formula & case & functional & remark & ground-state partial charge on Ru from Bader analysis [e] & Bader charge on Ru in the core-hole state, including the charge of the hole [e] \\
\hline
Ru(0001), with a quarter layer of O in hcp hollows (2×2) & surface Ru atom (bonded to H, O and 9 Ru, and to B of the adsorbate; 1.0 Å below the adsorbate-free surface's top heavy atom) beside intact adsorbed BH3, coverage 0.99 per nm² & r²SCAN on r²SCAN+rVV10 geometries & at best metastable, as a reacted form is lower & 0.27 & -0.05 \\
bare RuAl(110) surface & surface Ru atom (bonded to 6 Al and 4 Ru, and to Mo of the adsorbate; level with the adsorbate-free surface's top heavy atom) beside reacted MoOCl4 (split into Cl3MoO (on Al and Ru) and Cl (on Al and Ru)), at a coverage of 1.00/nm² & r²SCAN on r²SCAN+rVV10 geometries & other products may be lower & -1.54 & -1.52 \\